Computed values

Hf3ZrSe8 [P2/m] was studied in HSE06@PBE, where its calculated smallest direct gap equals 1.155 eV.
Hf₅CuSn₃ [P6₃/mcm, hexagonal] (+2% biaxial strain in (0001), no Poisson relaxation) was studied in SevenNet-0 (machine-learned potential), where its energy relative to the unstrained cell equals 12.91 meV/atom and its mean in-plane stress, positive in tension equals 4.794 GPa.
Zr₂TiMoS₈ [P2/m, monoclinic] (using the Zr₂TiMoSe₈ cell parameters) was studied in rev-vdW-DF2, where its mean distance to the nearest neighbour equals 2.489 Å and its mean distance from the S site to its 3 nearest neighbours equals 2.523 Å.
theta-Ga₂Cu was studied in GGA-PBEsol, where its density of states within about 0.2 eV of the Fermi level equals 0.316 states/eV per atom, its mean Fermi velocity equals 10.84 10⁵ m/s, its shear modulus (Hill average) equals 31.20 GPa, its Young's modulus (Hill average) equals 83.14 GPa, its elastic constant C11 equals 145.8 GPa and its elastic constant C12 equals 22.65 GPa.
Co₃NiSi₄ [R3, rhombohedral] (under biaxial strain of -3% in the (0001) plane) was studied in GGA-PBE, where its density of states within about 0.2 eV of the Fermi level equals 0.403 states/eV per atom.
VReSTe3 [P3m1] (at 4 GPa) was studied in PBE+D3(BJ), where its density of states within about 0.2 eV of the Fermi level equals 0.604 states/eV per atom.
copper antimony diselenide [R3̄m, rhombohedral] was studied in PBE+D3(BJ), where its calculated band gap equals 0.0 eV. In experiments on CuSbSe2 (Pnma), the band gap is 1.09 eV.
Within SevenNet-0 (machine-learned potential), In2AlNSb2 [Cm] (remark: doubtful: it relaxed to a cell whose proportions differ from the given one's by over 8%) is found to have a lowest optical phonon at the zone centre (negative if imaginary) of 34.39 cm⁻¹.
Within GGA-PBE, NaCrTeS4 [P2/m] (-1.5% uniaxial strain along [010]) is found to have a net magnetic moment of 0.4 μB per atom.
Within GGA-PBE, a nanosheet of GaSbSeTe₂ is found to have a work function of 5.0 eV.
Within r²SCAN+rVV10, Pb₂SSe [R3̄m, rhombohedral] (remark: without LO-TO splitting) is found to have a highest zone-center phonon frequency of 194 cm⁻¹.
Within PET-OMat-S (machine-learned potential), CsCl-type LiAg [Pm3̄m, cubic] (+1% axial strain in the [110] direction) (remark: without LO-TO splitting) is found to have a highest zone-center phonon frequency of 309 cm⁻¹.